DFT results

formula	space group	system	theory	ionization energy [eV]
Li2GeO3	Cmc21	(010) surface, ending in O over 2 Li, from the bulk band edges	r2SCAN	7.05
K2AlF5	P4/mmm, tetragonal	(101) surface plane, terminated by a half-occupied layer of KF, with 2 F beneath, from the bulk band edges	HSE06	8.94